DFT results

At the r2SCAN+rVV10 level, KTlCdBr4 (space group P21/m) shows a mean atoms-in-molecules (AIM) basin volume for K of 22.1 Å3, a mean atoms-in-molecules (AIM) basin volume for Tl of 32.1 Å3, a mean atoms-in-molecules (AIM) basin volume for Cd of 20.4 Å3 and a mean atoms-in-molecules (AIM) basin volume for Br of 40.6 Å3. According to r2SCAN meta-GGA, Hf₂Co₃CuAl₂ (space group P3m1, #156) has a V/N of 14.6 Å3/atom.